Compound & Space group & System & Functional & DOS within ~0.4 eV of E$_F$ [states/eV per atom] \\
\hline
ordered Ge$_{0.5}$SiSn$_{0.5}$C & P3m1, No. 156 & +1.5% biaxial strain in the (0001) plane & optB88-vdW & 0.091 \\